Computed values

1. BaU2S5 (P21/c, No. 14): HSE06 hybrid DFT theoretical least direct gap 1.82 eV
2. CaAg2TiF8 (P2/m, No. 10): HSE06 hybrid DFT theoretical least direct gap 3.48 eV, theoretical band gap with spin-orbit coupling 3.38 eV
3. VPS4 (P-1): HSE06 hybrid DFT theoretical least direct gap 2.43 eV
4. C7H12INO (P-1, No. 2): HSE06 hybrid DFT theoretical least direct gap 4.57 eV, theoretical band gap with spin-orbit coupling 4.38 eV, theoretical least direct gap with spin-orbit coupling 4.38 eV
5. Pr3GeO5(PO4) (P21/c): HSE06 hybrid DFT (remark: 4f levels left out) theoretical least direct gap 6.56 eV
6. Cs4PtTe (P4/mmm, No. 123): r2SCAN meta-GGA theoretical least direct gap 1.57 eV, theoretical band gap with spin-orbit coupling 1.18 eV
7. Na3CoSc3O8 (R-3m, No. 166): HSE06 hybrid DFT theoretical least direct gap 3.09 eV
8. Gd(SeO3)Cl (Pnma): HSE06 hybrid DFT theoretical least direct gap 6.10 eV